Calculated properties

When Au [Fm3̄m, No. 225] (face: (1 1 1)) is calculated with RPBE (remark: on (111)), the RPBE potential of zero charge U_PZC is 0.29 V and the areal double-layer capacitance C_dl from DFT-RPBE is 13.4 μF/cm².

We ran RPBE on AsCuGeSe [R3m, No. 160] (face: (0 1 2)) (remark: on (01−12)) and found that its RPBE potential of zero charge U_PZC is 0.30 V and its areal double-layer capacitance C_dl from DFT-RPBE is 14.2 μF/cm².